Cr2S5Sn2 (space group No. 13)
functional: r2SCAN+rVV10
atomic volume: 20.8 Å^3/atom

GeMnN3Zr (space group No. 1)
functional: DFT (r2SCAN)
ΔEf: -0.86 eV per atom

ordered Sc0.5In0.5N (space group No. 10)
functional: DFT (r2SCAN)
atomic volume: 13.0 Å^3/atom

HfMnN2 (space group No. 33)
functional: DFT (r2SCAN)
net magnetization after relaxing the spin orientations: 0.00 T
net magnetic moment per magnetic atom with unconstrained spin directions: 0.00 μB